Computed values

## CsBa2PI2 (P-6m2), shear strain of +1.12% between the [0001] and [11-20] directions
MACE-MPA-0 (machine-learned potential) results
energy relative to the unstrained cell: 0.115 meV/atom
shear stress: 0.085 GPa